First-principles data

LAK on r2SCAN geometries run on tin-doped 4H-SiC (P6_3mc) containing 1.0×10²¹ cm⁻³ of substitutional Sn_C (2.08% of that sublattice), r2SCAN cell dimensions of the dopant-free crystal, periodic neutral dopants, h site 4-fold coordinated by Si, local point group 3m, spin-orbit effects excluded (remark: not checked against measurements; another form is close in energy, and other methods may prefer it; the valence band edge is ill-defined) finished: shift of the lowest VBM sublevel (doped − undoped) = -0.225 eV, weight of the lowest split VBM level in the spectral function = 69 %, doping-induced shift of the second-lowest sublevel of the split valence band edge = 0.845 eV, spectral weight w of the second-lowest-lying state split from the VB edge = 25 %
r2SCAN ΔSCF on r2SCAN+rVV10 geometries run on bare Si0.5Ge0.5(100), with buckled dimers (p(2×2)), Mo atom (in ClMoO2; bonded to 2 O and Cl, and to Ge of the surface) of reacted MoO2Cl2 (split into ClMoO2 (on Ge and Si) and Cl (on Si)), coverage 0.82 per nm² (remark: not checked against measurements; one random arrangement of the alloy; other products may be lower; less sure for a transition metal in a compound) finished: initial-state contribution to the Mo 3d5/2 core-level shift relative to Mo bonded to 2 O and 2 Cl in gas-phase MoO2Cl2 = -0.92 eV
r2SCAN run on amorphous InGaZnO_x (In/Ga/Zn molar ratio 2/1/2), Zn atom (bonded to 4 O at 1.89 to 2.13 Å), quenched structure 1, no defects (remark: such values missed their lab check; a learned potential made the glass) finished: ⁶⁷Zn NMR quadrupolar coupling parameter C_Q = 28.3 MHz, quadrupolar asymmetry parameter η_Q = 0.31
BEEF-vdW on rev-vdW-DF2 geometries run on Mo(110) (clean surface), ordered monolayer of the alkyne C8H6 (R-C≡CH → RCC* + ½ H2, R = phenyl), surface density 4.09 molecules per nm², 2 in each cell (remark: not checked against measurements) finished: per-molecule reaction energy ΔE_r (from the uncoated surface and gaseous reactant, ΔE_r < 0 favorable) = -3.15 eV, Φ_bare = 4.79 eV
HSE06-D3(BJ)//r2SCAN+rVV10 run on Si(100)-(2×1):H with one H per dimer atom, etch step (*Si)2(*SiH)SiF + HF(g) + H2O(g) → (*Si)(*SiH)SiF2 + *SiH + H2O(g) (HF breaking the Si-Si back bond, with H2O as the proton's relay; biaxially strained by +2%), 1.23 nm² slab model (remark: its k-points omit Γ, so the gap may be too wide; the saddle covers only part of the step) finished: calculated thin-slab bandgap (transition state, surface states included) = 1.73 eV
r2SCAN+rVV10 run on Cu2O(100) with 5.6 bridging OH per nm² (a model of copper's native oxide), 3-hexyne adsorbed, 1.43 nm² cell finished: minimum C(molecule)–H(surface) distance = 2.33 angstrom, net Bader charge of the adsorbed molecule = 0.01 e
transition-state theory on r2SCAN+rVV10 run on F-covered W(110) (8.0 F atoms per nm² on the terrace), etch step *WF3 + *F → WF4(g) (the W is an adatom, and takes F from the terrace), A = 1.13 nm² per surface cell (remark: not checked against measurements; a higher saddle may lie on the way; the products lie above the transition state) finished: log10(k/s⁻¹) for barrier crossing at 25 °C = -4.1, log10(k/s⁻¹) for barrier crossing at 250 °C = 3.2, log10(k/s⁻¹) for barrier crossing at 600 °C = 7.0
r2SCAN run on a-InGaZnO4 obtained at a quenching rate of 3 K ps⁻¹, O atom (bonded to 2 In and 1 Ga; to 2 In and 2 Ga without the defect; 2.38 Å from the defect) at an O vacancy (charge +2; the missing O was bonded to 2 In, 1 Ga and 1 Zn; nearest metals Zn at 2.0 Å, In at 2.4 Å, Ga at 2.6 Å, In at 2.8 Å and Zn at 3.2 Å) (remark: such values missed their lab check; a learned potential made the glass; the sign means little, as η is near 1) finished: ¹⁷O quadrupole coupling constant (C_Q) = 3.86 MHz, quadrupolar asymmetry parameter η_Q = 0.97
LAK on r2SCAN geometries run on amorphous InGaZnO_x (In/Ga/Zn molar ratio 1/4/1), O atom (bonded to 4 Ga; 3.40 Å from the defect) at an O vacancy holding one H (charge +1; as H on metal; the missing O was bonded to 3 Ga; nearest metals Ga at 1.8 Å, Ga at 2.3 Å, Ga at 2.8 Å, Ga at 3.0 Å and Ga at 3.1 Å) (remark: such values missed their lab check; a learned potential made the glass) finished: ¹⁷O quadrupole coupling constant (C_Q) = 2.97 MHz
HSE06 ΔSCF on r2SCAN+rVV10 geometries run on pristine α-Al2O3(0001), O atom (in C5H7O2; bonded to C, and to Al of the surface; accepting an H bond from O; one of 2 alike) of reacted acetylacetone (enol) (split into C5H7O2 (on Al) and H (on O)), surface coverage 0.73 nm⁻² (remark: other products may be lower) finished: O 1s core ionization energy (relative to the vacuum level of the surface with no adsorbate, calibrated using one experimental peak) = 537.37 eV, O 1s relative binding energy (substrate line set to zero) = 2.14 eV
B2GP-PLYP-D3(BJ)//ωB97X-D3(BJ) run on electron-induced dipolar dissociation of gaseous CH2Br2 into H⁻ and CHBr2⁺ (remark: not checked against measurements) finished: 0 K thermochemical threshold energy = 11.56 eV
harmonic transition-state theory on r2SCAN+rVV10//rev-vdW-DF2 run on *RuO3(OH) → *RuO4 + *H over Ru(0001) (remark: the same calculation in rev-vdW-DF2 missed its lab check on barriers) finished: log10 k_f(200 °C) in s⁻¹ = 3.9, log10 k_f(300 °C) in s⁻¹ = 5.5, log10 k_f(400 °C) in s⁻¹ = 6.7, log10 of the reverse rate constant in s⁻¹ at 300 °C, per site at unit coverages = 4.9